Computed values

Crystal & Space group & Case & Method & Remark & Result & expt. \\
\hline
Hf2Ni3Si4 & Cmce & (110) surface, 4.8 Å film & r²SCAN & - & WF 4.4 eV & - \\
ScInO3 & R-3 & (0001) surface, 4.8 Å film & GGA-PBEsol & - & valence band maximum below the vacuum level 5.4 eV & - \\
orthorhombic Si$_{2}$CGe(110) & Pmn2$_{1}$ & 12.7 Å thick film & r²SCAN & doubtful: it includes the strain energy of another functional's geometry & surface energy 1.7 J/m^2 & - \\
rock-salt ZrN & Fm-3m & S substituting for N, 1 in 16 & PET-MAD-S 1.6 (machine-learned potential) & - & substitution energy E$_{sub}$ 2.1 eV & - \\
tetragonal GeS$_{2}$ & P4$_{2}$/nmc & neutral oxygen interstitial ($\mathrm{O_{i}}$), 24-atom supercell & PBE+D3(BJ) & - & largest atomic shift in the host crystal 0.607 Å & - \\
cubic Rb$_{2}$SiF$_{6}$(110) & Fm-3m & 9.1 Å thick film & r²SCAN & - & valence band maximum below the vacuum level 8.5 eV & - \\
VGe2Sb & R3m & (11-20) surface, 3.6 Å film & LDA+SOC & - & electron affinity χ 4.7 eV & - \\
L11 PtPd & - & neutral palladium vacancy defect (VPd), 32-atom supercell & GGA-PBEsol & - & average outward breathing displacement of the defect's nearest neighbours -0.056 Å; largest atomic shift in the host crystal 0.061 Å & - \\
AlAs & - & (10-10)-oriented film, ≈14 Å thick, As → P substitution at the outermost As sites & GGA-PBEsol & - & electron affinity χ 4.0 eV & - \\
tetragonal Si$_{5}$C & I-4m2 & - & GGA-PBEsol & - & electronic DOS in a window of about ±0.4 eV centered on the Fermi energy 0.099 states/eV per atom & - \\
InSb & - & (110)-oriented film, slab thickness of about 9 Å & HSE06@PBE & - & valence band maximum below the vacuum level 4.8 eV & - \\
NiSi & - & (001)-oriented film, ≈11 Å thick, Ni → Co substitution at the outermost Ni sites & GGA-PBEsol & - & ⟨d$_{NN}$⟩ 2.246 Å; thickness excluding van der Waals radii 9.305 Å; substituent–host nearest-neighbor distance in the film 2.213 Å & - \\
tetragonal YSiGeTaO$_{8}$ & I-4 & - & GGA-PBEsol & - & static dielectric constant 20 & - \\
orthorhombic ordered W$_{0.6}$Mo$_{0.4}$Si$_{2}$(010) & Fmmm & 7.8 Å thick film & GGA-PBEsol & doubtful & electronic DOS in a window of about ±0.2 eV centered on the Fermi energy 0.591 states/eV per atom & - \\
rhombohedral AuFeSe$_{2}$(11-20) & R3m & 4.1 Å thick film & GGA-PBE & - & WF 5.3 eV & - \\
trigonal Ti$_{3}$Se$_{4}$Te$_{2}$ & P-3m1 & antimony substitutional on tellurium (SbTe), on 1 of 8 sublattice sites & optB88-vdW & - & electronic DOS in a window of about ±0.4 eV centered on the Fermi energy 0.420 states/eV per atom & - \\
cubic ordered InSb$_{0.25}$As$_{0.75}$ & P-43m & - & PBE+D3(BJ) & - & ΔE$_{mix}$ vs. F-43m InSb and F-43m InAs 17.13 meV atom⁻¹ & - \\
9R-ZnS(11-20) & - & 5.6 Å thick film & HSE06+D3(BJ) & - & calculated minimum direct band gap 4.019 eV & bulk ZnS (zincblende, F-43m): band gap = 3.8 eV (direct) \\
monoclinic ordered Mg$_{0.25}$Cd$_{0.25}$Zn$_{0.5}$Te(010) & Cm & 4.5 Å thick film & SevenNet-l3i5 (machine-learned potential) & - & surface energy 0.2 J/m^2 & - \\
orthorhombic TiNiSi$_{2}$ & Pmmm & vanadium substitutional on titanium, on 1 of 8 sublattice sites & GGA-PBEsol & - & substitution energy E$_{sub}$ 0.7 eV & - \\
CuAu-ordered Al$_{0.5}$Ga$_{0.5}$As & P-4m2 & - & MACE-MPA-0 (machine-learned potential) & - & Voigt–Reuss–Hill shear modulus 34.13 GPa; Hill Young's modulus E$_{H}$ 88.72 GPa; ΔE$_{mix}$ vs. F-43m GaAs and F-43m AlAs -2.032 meV atom⁻¹; isotropic Poisson ratio (VRH) 0.300; aggregate compressional wave velocity V$_{P}$ 5.240 km s⁻¹; shear sound speed (polycrystalline) 2.803 km s⁻¹ & - \\
rhombohedral FeCoSi$_{4}$(11-20) & R-3m & 3.8 Å thick film & GGA-PBE & doubtful & electronic DOS in a window of about ±0.2 eV centered on the Fermi energy 0.793 states/eV per atom & - \\
hexagonal ReB$_{2}$(10-10) & - & 10.1 Å thick film & r²SCAN & doubtful: it includes the strain energy of another functional's geometry & surface energy 3.4 J/m^2 & - \\
monoclinic ordered SnS$_{1.25}$Se$_{0.5}$Te$_{0.25}$ & Cm & arsenic substitutional on selenium (AsSe), on 1 of 4 sublattice sites & SevenNet-l3i5 (machine-learned potential) & - & substitution energy E$_{sub}$ 1.0 eV & - \\